DFT results

diffusion of the Al self-interstitial along the Σ3 (112)[1-10] symmetric tilt grain boundary in L12 Al3Sc by r2SCAN (remark: not checked against measurements) -> [1-10] migration barrier 0.60 eV, [11-1] migration barrier 0.94 eV, migration barrier along the easiest direction, referenced to bulk 0.52 eV, migration barrier in the easiest direction minus the bulk's, plus the segregation energy -1.63 eV
V_Zr at the Si/Zr-terminated C49 ZrSi2(001) surface, ideal cut by PBEsol (remark: the same calculation in r2SCAN missed its lab check on pure metals' adatoms; its lowest form is Si vacancy plus Si on Zr's site; a lower path may exist; a lower form of the defect may exist; may not be converged with the cell's size; this ideal face wouldn't be stable in equilibrium) -> energy barrier to migration parallel to [100] 2.21 eV, activation energy for diffusion along [100] (formation + migration), stoichiometric crystal at 300 °C 2.89 eV, migration energy in the [100] direction referenced to the lowest metastable state on the path 2.08 eV, energy difference ΔE (saddle point minus unreconstructed defect) for the [100] migration path 1.91 eV